Computed values

Task: estimate the LAK on r2SCAN geometries result for an O atom (bonded to 3 In and 1 Ga; 2.93 Å from the defect) at an O vacancy holding one H (charge -1; as H on metal; the missing O was bonded to 2 In and 1 Ga; nearest metals Zn at 1.7 Å, In at 2.0 Å, In at 2.5 Å, Zn at 3.0 Å and Ga at 3.5 Å) in amorphous InGaZnO₄ quenched at 270 K/ps (remark: such values missed their lab check; a learned potential made the glass; it may ionize in a larger cell; metals trap two of the electrons, and in HSE06 such forms are almost never as stable as charge +1).
Answer: quadrupole coupling C_Q of ¹⁷O -1.50 MHz